DFT results

Q: What does r²SCAN give for an O atom (bonded to 2 In and 2 Zn at 1.91 to 2.22 Å) in amorphous In-Zn oxide (In:Zn = 5:1) (defect-free, quenched sample 6) (remark: such values missed their lab check; a learned potential made the glass)?
A: The quadrupole coupling C_Q of ¹⁷O is -2.28 MHz and the field-gradient asymmetry η is 0.84.

Q: What does r²SCAN on HSE06 geometries give for a pair made of N on a lattice site and Al on a lattice site in C (Fd-3m, no. 227) (charge -1, spin 1/2, about Cs symmetry, nucleus: C with 4 C at 1.53 to 1.55 Å, 2.36 Å from the atom with the most spin)?
A: The net spin on the atom (in its Voronoi cell) is 0.016 electrons.

Task: estimate the r²SCAN-D4/SMD//B3LYP-D4 with no outer waters result for the aqueous-phase ligand substitution [Cu(H2O)6]²⁺ + C5H8NO2⁻ → [Cu(C5H8NO2)(H2O)4]⁺ + 2 H2O (ligand, in any protonation state: L-prolinate) (remark: the same calculation in ωB97M-V/SMD missed its lab check; the method's mean absolute error on like measurements is 10.1 log units).
Answer: log10 of the binding constant at 25 °C 20.7

Q: What does rev-vdW-DF2 give for the band of the bend of CH bonded to two C and Ru (the 5th highest in wavenumber of 6 such; 2 modes per cell) at the reacting site after the step RuCp2 → Ru(C5H5)* + C5H5* on clean Cu(111) surface (0.9 nm² cell) (remark: not checked against measurements; the product may have lower forms)?
A: The infrared intensity (per cell, field normal to the surface) is 0.1 km/mol.